Computed values

According to PBEsol ΔSCF on r2SCAN+rVV10 geometries, a Cl atom (bonded to 2 Ni and Al of the surface) of reacted ClF3 (split into Cl (on Al and Ni) and 3 × F (on Al)) on clean (110)-oriented NiAl surface (coverage 1.08 per nm²) (remark: not checked against measurements; other products may be lower) has a ΔE_B(Cl 2p3/2) relative to Cl bound to 3 F in ClF3(g), with the adsorbate-free work function φ added to the Fermi-referenced E_B of -8.70 eV.
At the r2SCAN level, interstitial Ru in amorphous AlN (charge -1, Fermi level at mid-gap, mean over cells' lowest sites) (remark: not checked against measurements; a learned potential made the glass) shows a formation energy in the Ru-rich limit (bulk Ru reference) of 3.21 eV and a solution energy referenced to the isolated Ru atom of -3.07 eV.
At the r2SCAN level, GaPtLi2 [No. 216] (remark: not checked against measurements) shows a Li-s fraction of the projected DOS at the Fermi energy of 6 %, a Li-p fraction of the projected DOS at the Fermi energy of 4 %, a Pt-s fraction of the projected DOS at the Fermi energy of 4 %, a Pt-p fraction of the projected DOS at the Fermi energy of 4 %, a Pt d contribution to the projected density of states at the Fermi level of 24 % and a Ga-s fraction of the projected DOS at the Fermi energy of 5 %.
According to r2SCAN, an additional H atom in a-Ta2N (in one cell, at the highest saddle of the easiest endless path, with nearby atoms Ta 2.04, Ta 2.05, N 2.09, N 2.14, Ta 2.22, Ta 2.27, Ta 2.46 Å away, without zero-point energy) (remark: not checked against measurements; for H in metallic glasses such barriers are mostly above the measured ones; a learned potential made the glass) has a permeability activation energy E_Φ per atom referenced to H2(g) of 0.37 eV and an E_a for diffusion of 0.86 eV.
At the CCSD(T)//ωB97X-D3(BJ) level, gaseous BMeEt (name: ethyl(methyl)boron) (remark: not checked against measurements) shows an ionisation energy (vertical) of 7.20 eV, an adiabatic electron affinity (AEA) of 0.26 eV and a VDE (anion) of 0.45 eV.
According to HSE06 on r2SCAN geometries, a Zn atom (bonded to 5 O; 2.45 Å from the defect) at interstitial H (charge +1; as a hydroxyl; nearest metals Zn at 2.5 Å, Zn at 2.5 Å, Zn at 2.5 Å, In at 2.6 Å and Zn at 3.1 Å) in amorphous mixed oxide of indium, gallium and zinc in the atomic proportions 1:3:6 (remark: such values missed their lab check; a learned potential made the glass) has a ⁶⁷Zn quadrupole coupling C_Q (eQV_zz/h) of 12.6 MHz.
At the PBEsol level, wurtzite Al0.75Sc0.25N with B on 8.33% of the cation sites ((0001) film at +2% biaxial strain, one quasi-random Al32Sc12B4N48 cell) (remark: not checked against measurements) shows an open-circuit LA velocity along c, v_L^D of 8.66 km/s.
At the transition-state theory with Eckart tunneling on r2SCAN-D4//ωB97X-D3(BJ) level, the gas-phase ligand exchange Ru(CH3)Cp(CO)2 + Si2H6 → RuHCp(CO)2 + CH3SiH2SiH3 (remark: not checked against measurements; part of the path wasn't followed, so the barrier may be higher) shows a log10 of the bimolecular rate constant in cm³/(molecule·s) at 100 °C (high-pressure limit) of -39.3, a log10 of the bimolecular rate constant in cm³/(molecule·s) at 200 °C (high-pressure limit) of -34.2, a log10 of the bimolecular rate constant in cm³/(molecule·s) at 300 °C (high-pressure limit) of -30.8 and a log10 of the bimolecular rate constant in cm³/(molecule·s) at 400 °C (high-pressure limit) of -28.4.
At the HSE06 on r2SCAN geometries level, substitutional Ge on the N site at the (10-10) IDB* in AlN [No. 186] (charge -1) (remark: not checked against measurements) shows a ΔE_seg (site adjacent to the fault plane, nearest position, negative = segregation favored) of 0.048 eV and a ΔE_seg (most favorable site near the fault, negative = segregation favored) of -0.013 eV.
According to rev-vdW-DF2, splitting of chemisorbed AlH2Br into adsorbed AlHBr and a hydrogen adatom on Al-terminated Al3Ti(110) (remark: this method missed its lab check) has an activation energy from the adsorbed reactant of 0.41 eV and a TS energy vs. gas-phase reactant of -1.55 eV.
According to r2SCAN+rVV10, Ta single atom on pristine 1H-phase MoS2 monolayer, free-standing (where it lands, in a periodic sheet of 81 atoms) has a HOMO energy relative to the vacuum level on the atom's side of -4.99 eV and a LUMO energy relative to the vacuum level on the atom's side of -4.31 eV.
According to rev-vdW-DF2, Ir(C2H4)F5* dissociation into IrF5* and C2H4* on Ir(111) (remark: this method missed its lab check; only an estimate, as no saddle converged) has an activation energy from the adsorbed reactant of 2.04 eV.
At the ωB97M-V//r2SCAN+rVV10 level, the NH2/Si0.5Ge0.5(100) adsorption system, clean p(2×2) substrate with buckled dimers (coverage 0.82 per nm², intact) (remark: the same calculation in r2SCAN+rVV10 missed its lab check; one random arrangement of the alloy) shows an adsorption energy E_ads (negative = exothermic) of -3.74 eV.
At the PBEsol on r2SCAN geometries level, the laterally shifted antiphase boundary on (110) in ZnSe [No. 216] (after sliding sideways from the ideal structure) (remark: not checked against measurements) shows a fault energy per unit area of 438 mJ/m².
At the ωB97X-D3(BJ) level, gaseous Sn(NH2)2 (name: diamidotin) shows a Sn(center)–N(ligand) distance of 2.015 Å and a N–Sn–N angle of 94 degrees.
At the PBEsol on HSE06 geometries level, Fe on Ga's site in wurtzite GaN [P63mc] (charge 0, spin 5/2, about C3v symmetry, nucleus: Ga with 4 N at 1.95 Å, 3.18 Å from the atom with the most spin, mean of 3 alike) shows an e²qQ/h for ⁶⁹Ga of 2.53 MHz and a N↑ − N↓ in the atom's Voronoi cell of 0.013 electrons.
According to r2SCAN+rVV10, a 6-atom Rh cluster on monolayer 1T-PtSe2 (remark: this method missed its lab check; reactions weren't searched for, so a lower one may exist) has a ΔE (surface-bond-breaking vs lowest-energy intact configuration) of -4.39 eV.
At the PW6B95-D3(BJ)//ωB97X-D3(BJ) level, the reactant complex of the gas-phase ligand exchange Ru(Me-amd)2(CO)2 + Al(CH3)3 → Ru(Me-amd)(CH3)(CO)2 + Al(Me-amd)(CH3)2 (singlet; Me-amd: N,N'-dimethylacetamidinate) (remark: not checked against measurements) shows a relative enthalpy at 298 K (vs. separated reactants) of -99.2 kJ mol⁻¹.
According to r2SCAN, the B–H complex (B_Si–H_i) in sinoite (Si2N2O) (charge 0, C1 symmetry, local vibrational mode: the 2nd highest of 2, in a phonon gap) (remark: its lab check passed, but had no case like this) has a ν_harm of 857 cm^-1 and a harmonic vibrational frequency with ¹⁸O substituted for ¹⁶O at an O site 0.96 Å from the defect H atom of 837 cm^-1.
At the a collision-limit estimate on ωB97M(2)//PBE0-D3(BJ) level, the gas-phase reaction [InHCl2]2 → 2 InHCl2 (remark: not checked against measurements) shows a log10 of the upper limit to the high-pressure-limit rate constant (s⁻¹) at 200 °C of 4.0, a log10 of the upper limit to the high-pressure-limit rate constant (s⁻¹) at 300 °C of 6.6 and a log10 of the upper limit to the high-pressure-limit rate constant (s⁻¹) at 400 °C of 8.3.
At the r2SCAN level, the (111) ISF in AlAs [No. 216] (with 2×10²⁰ free holes per cm³) (remark: not checked against measurements) shows a fault energy per unit area of 25.8 mJ/m².
According to transition-state theory on r2SCAN+rVV10, the reaction CH3* → CH2* + H* (decomposition of an adsorbed fragment; the group's H moves to a surface Si atom that is two bonds from its site) at two neighbouring atoms of a step's edge (Si-CH3 and bare Si) on otherwise H-terminated 4H-SiC(000-1) with bilayer steps (2.62 nm² cell) (remark: this method missed its lab check on barriers) has a log10[k(1100 °C)/s⁻¹] of 8.3, a log10[k(1350 °C)/s⁻¹] of 9.1 and a log10[k(1600 °C)/s⁻¹] of 9.6.
At the r2SCAN+rVV10//rev-vdW-DF2 level, Al(EtCp)Cl2 adsorbed on Al/Ir-terminated IrAl(110) (remark: the same calculation in rev-vdW-DF2 missed its lab check on binding energies) shows a ΔG_ads (harmonic approximation, 200 °C, 10 Pa) of -2.11 eV, a ΔG_ads (harmonic approximation, 300 °C, 10 Pa) of -1.79 eV and a ΔG_ads (harmonic approximation, 400 °C, 10 Pa) of -1.48 eV.
At the HSE06 on r2SCAN geometries level, the four-layer ABAB-stacked (hexagonal) inclusion on (111) in AlP [No. 216] (both faces together) shows a −eΔφ across the fault, going toward the cation face (φ = electrostatic potential) of 0.143 eV.
At the scalar-relativistic r2SCAN level, the B–Tl pair (neutral atoms, isolated) (lowest electronic state found, relative to the separate atoms) (remark: not checked against measurements) shows an interaction energy at a separation of 0.5 Å of 675.0 eV, an interaction energy at a separation of 0.6 Å of 389.3 eV and an interaction energy at a separation of 0.7 Å of 228.3 eV.
At the binary-encounter-Bethe (BEB) theory on Hartree-Fock orbitals with an ωB97M-V threshold level, gaseous SeEtF (name: ethylfluoroselenium) (remark: not checked against measurements) shows a Maxwellian electron-impact ionization rate coefficient at T_e = 2 eV of 3.3e-16 m³/s, a Maxwellian electron-impact ionization rate coefficient at T_e = 3 eV of 2.3e-15 m³/s, a Maxwellian electron-impact ionization rate coefficient at T_e = 5 eV of 1.3e-14 m³/s and a Maxwellian electron-impact ionization rate coefficient at T_e = 10 eV of 6.7e-14 m³/s.
According to LAK on r2SCAN geometries, a Zn atom (bonded to 5 O; to 4 O without the defect; 2.87 Å from the defect) at interstitial H (charge +1; as a hydroxyl; nearest metals Zn at 2.4 Å, In at 2.5 Å, Zn at 2.6 Å, In at 2.7 Å and Zn at 2.7 Å) in amorphous indium zinc oxide with an atomic In:Zn ratio of 1:1 (remark: such values missed their lab check; a learned potential made the glass; includes a lasting rearrangement of the glass) has a ⁶⁷Zn quadrupole coupling C_Q (eQV_zz/h) of -9.3 MHz.
According to HSE06 at r2SCAN's lattice, the Sn–F complex (Sn_Si–F_i) in diamond cubic Si (charge -1, C3v symmetry, atom: the defect's F, with 1 Si as neighbours) has an Einstein frequency along the stiffest axis (all other atoms fixed, 64-site supercell, single k-point) of 344 cm^-1.
According to r2SCAN+rVV10 with HSE06 band edges, S replacing Se (S_Se) in alpha-GeSe [No. 62] (with the pure elements as reservoirs) (remark: not checked against measurements) has a defect formation energy E^f for a mid-gap Fermi level of -0.10 eV and a most stable charge state with the Fermi level at midgap of 0.00 e.
According to HSE06, the Al–Ge complex (Al_Si–Ge_Si) in α-quartz SiO2 (charge 0, spin 1/2, about C1 symmetry, nucleus: Ge with 4 O at 1.71 to 1.80 Å, part of the defect, 1.8 Å from the atom with the most spin) (remark: HSE06, which gave the structure, may spread the hole too far; the isotropic part lacks core polarization) has a ⁷³Ge principal hyperfine coupling constant of smallest magnitude of 15.2 MHz, a principal HFCC A(⁷³Ge), intermediate in magnitude of 15.5 MHz and a ⁷³Ge principal hyperfine coupling constant (largest in magnitude) of 16.3 MHz.
According to ωB97X-D3(BJ), the gas-phase formation of MoClF4 and HF from MoF5 and HCl by protonolysis has a Mo–F bond distance (reacting bond, first reactant) of 1.81 Å, a Mayer bond order (MBO) of the reactive Mo–F bond in the first reactant of 0.96, a Hirshfeld charge of Mo in the first reactant of 1.08 e, a reacting H-Cl bond distance in reactant 2 of 1.28 Å and a H–Cl Mayer bond order in the second reactant (reacting bond) of 0.99.
According to binary-encounter-Bethe (BEB) theory on Hartree-Fock orbitals with an ωB97M-V threshold, gaseous HfCpBr3 (name: tribromo(cyclopentadienyl)hafnium) (remark: not checked against measurements; Hartree-Fock's electronic state may differ from DFT's) has a Maxwellian electron-impact ionization rate coefficient at T_e = 2 eV of 7.3e-16 m³/s, a Maxwellian electron-impact ionization rate coefficient at T_e = 3 eV of 6e-15 m³/s, a Maxwellian electron-impact ionization rate coefficient at T_e = 5 eV of 3.8e-14 m³/s and a Maxwellian electron-impact ionization rate coefficient at T_e = 10 eV of 1.9e-13 m³/s.